Calculated properties

* O in bcc Ta at the Σ = 3 symmetric tilt boundary, GB plane (111), rotation axis [11̄0], solute concentration at the boundary of 1 atom/0.76 nm²: DFT-PBEsol (remark: the same calculation in r2SCAN missed its lab check) solute trapping energy at the most stable trap site relative to an interstitial site in bulk Ta, negative if trapped -0.61 eV